First-principles data

| formula | space group | system | functional | calculated band gap [eV] | observed |
|---|---|---|---|---|---|
| TiSiC2 | P-4m2 | at 1.5 GPa | hybrid DFT (HSE06) | 1.54 | - |
| Mg2In3AlO8 | R-3m | - | evGW0@PBEsol | 4.09 | - |
| MgZnSi2Sb3P | P1 | - | GLLB-SC | 1.18 | - |
| Pb5SeTe4 | C2/m | +3% biaxial strain in the (010) plane, other dimensions held | hybrid DFT (HSE06) | 1.07 | - |
| VNb2 | I4/mmm | on the lattice of VMo2 | hybrid DFT (HSE06) | 0.00 | - |
| shcherbinaite (V2O5) | - | - | evGW0@r²SCAN | 4.06 | band gap = 2.24 eV (orthorhombic, semiconducting state, below transition temperature) |
| Ba2PdAgC | P4/mmm | - | DFT (r2SCAN) | 0.00 | - |
| TiRuAu2 | P4/mmm | - | hybrid DFT (HSE06) | 0.00 | - |
| TaNb2Mo5 | I4/mmm | -1.5% biaxial strain in the (001) plane | DFT (LDA) | 0.00 | - |
| PtPdAl2 | Fm-3m | - | r²SCAN-L | 0.00 | - |
| SrAlF6 | Fm-3m | +2.4% biaxial strain in the (001) plane | DFT (PBEsol) | 0.00 | - |
| Fr4ZnP2 | R-3m | - | DSH | 1.47 | - |
| ScSnSbTe4 | R3m | +1% uniaxial strain along [0001] | hybrid DFT (HSE06) | 0.66 | - |
| InPS | P2_1/m | - | MS2 | 0.00 | - |
| Ir3Cu | R-3m | - | HSE03 | 0.00 | - |
| Fe3Zn | R-3m | - | hybrid DFT (HSE06) | 0.00 | - |